We ran LDA on a stack of MoSe2, MoSe2 and WSe2 (bottom to top) in AbA CaC BcB stacking (site order bottom to top, uppercase = anion, coherently strained layers) (remark: not checked against measurements) and found that its van der Waals gap between the facing atomic planes of layers 1 and 2 from the bottom is 3.039 Å and its van der Waals gap between the facing atomic planes of layers 2 and 3 from the bottom is 3.056 Å.

We ran optB86b-vdW on a 5-layer stack of BN in Ab Ca Ab Ca Ac stacking (anion positions in capital letters, lowest atomic plane first) (remark: not checked against measurements) and found that its van der Waals gap between the facing atomic planes of layers 1 and 2 from the bottom is 3.255 Å, its van der Waals gap between the facing atomic planes of layers 2 and 3 from the bottom is 3.247 Å, its van der Waals gap between the facing atomic planes of layers 3 and 4 from the bottom is 3.246 Å and its van der Waals gap between the facing atomic planes of layers 4 and 5 from the bottom is 3.272 Å.

When a 5-layer stack of MoS2 in AbA BcB CbC BcB CaC stacking (anion positions in capital letters, lowest atomic plane first) is calculated with optB86b-vdW (remark: not checked against measurements), the van der Waals gap between the facing atomic planes of layers 1 and 2 from the bottom is 3.038 Å, the van der Waals gap between the facing atomic planes of layers 2 and 3 from the bottom is 3.058 Å, the van der Waals gap between the facing atomic planes of layers 3 and 4 from the bottom is 3.059 Å and the van der Waals gap between the facing atomic planes of layers 4 and 5 from the bottom is 3.039 Å.

We ran LDA on a 5-layer stack of WSe2 in AbA BcB CbC BcB AbA stacking (anion positions in capital letters, lowest atomic plane first) (remark: not checked against measurements) and found that its van der Waals gap between the facing atomic planes of layers 1 and 2 from the bottom is 3.080 Å, its van der Waals gap between the facing atomic planes of layers 2 and 3 from the bottom is 3.072 Å, its van der Waals gap between the facing atomic planes of layers 3 and 4 from the bottom is 3.072 Å and its van der Waals gap between the facing atomic planes of layers 4 and 5 from the bottom is 3.080 Å.

When a stack of MoS2, MoS2 and WS2 (bottom to top) in AbA BcB CbC stacking (site order bottom to top, uppercase = anion, coherently strained layers) is calculated with LDA (remark: not checked against measurements), the van der Waals gap between the facing atomic planes of layers 1 and 2 from the bottom is 2.892 Å and the van der Waals gap between the facing atomic planes of layers 2 and 3 from the bottom is 2.935 Å.

When a 5-layer stack of WS2 in AbA CaC BcB CbC BaB stacking (sites lettered from the bottom, anions in capitals) is calculated with LDA (remark: not checked against measurements), the van der Waals gap between the facing atomic planes of layers 1 and 2 from the bottom is 2.938 Å, the van der Waals gap between the facing atomic planes of layers 2 and 3 from the bottom is 2.944 Å, the van der Waals gap between the facing atomic planes of layers 3 and 4 from the bottom is 2.950 Å and the van der Waals gap between the facing atomic planes of layers 4 and 5 from the bottom is 2.939 Å.

When MoSe₂ (3 layers, stacked AbA CaC AcA) (anion positions in capital letters, lowest atomic plane first) is calculated with rev-vdW-DF2 (remark: not checked against measurements), the van der Waals gap between the facing atomic planes of layers 1 and 2 from the bottom is 3.158 Å and the van der Waals gap between the facing atomic planes of layers 2 and 3 from the bottom is 3.166 Å.

We ran rev-vdW-DF2 on a 3-layer stack of MoSi2N4 in AbBcBbA BcCaCcB AbBcBbA stacking (anion positions in capital letters, lowest atomic plane first) (remark: not checked against measurements) and found that its van der Waals gap between the facing atomic planes of layers 1 and 2 from the bottom is 2.995 Å and its van der Waals gap between the facing atomic planes of layers 2 and 3 from the bottom is 2.995 Å.

We ran optB86b-vdW on a stack of α-In2Se3 (fourfold side down), α-In2Se3 (fourfold side down) and α-In2Se3 (fourfold side up) (bottom to top) in AbBcA BaAcB AcBbA stacking (anion positions in capital letters, lowest atomic plane first) (remark: not checked against measurements; rough, as the gap is nearly or fully closed) and found that its van der Waals gap between the facing atomic planes of layers 1 and 2 from the bottom is 2.991 Å and its van der Waals gap between the facing atomic planes of layers 2 and 3 from the bottom is 2.821 Å.

When a 4-layer stack of InSe in AbbA BccB CaaC BccB stacking (anion positions in capital letters, lowest atomic plane first) is calculated with r2SCAN+rVV10, the van der Waals gap between the facing atomic planes of layers 1 and 2 from the bottom is 3.124 Å, the van der Waals gap between the facing atomic planes of layers 2 and 3 from the bottom is 3.118 Å and the van der Waals gap between the facing atomic planes of layers 3 and 4 from the bottom is 3.124 Å.

We ran rev-vdW-DF2 on the AbbA BccB CaaC polytype of 3-layer GaS (anion positions in capital letters, lowest atomic plane first) (remark: not checked against measurements) and found that its van der Waals gap between the facing atomic planes of layers 1 and 2 from the bottom is 3.127 Å and its van der Waals gap between the facing atomic planes of layers 2 and 3 from the bottom is 3.127 Å.

We ran rev-vdW-DF2 on a 3-layer stack of GaSe in AbbA BccB AbbA stacking (anion positions in capital letters, lowest atomic plane first) (remark: not checked against measurements) and found that its van der Waals gap between the facing atomic planes of layers 1 and 2 from the bottom is 3.219 Å and its van der Waals gap between the facing atomic planes of layers 2 and 3 from the bottom is 3.219 Å.